Calculated properties

crystal	case	functional	remark	average initial-state O 1s core-level binding energy shift relative to the same atoms in the defect-free structure [eV]
Ga-Zn-O in the amorphous phase (Ga:Zn at. ratio 2:1)	11 non-hydroxyl O atoms (those within 4 Å of the defect) at interstitial H (charge -1; as a hydroxyl; nearest metals Ga at 2.4 Å, Ga at 2.5 Å, Ga at 2.6 Å, Ga at 2.8 Å and Zn at 3.0 Å)	r²SCAN	not checked against measurements; a learned potential made the glass; metals trap two of the electrons; includes a lasting rearrangement of the glass; without the cell's charged background, about 0.2 eV higher per unit of positive charge	-0.15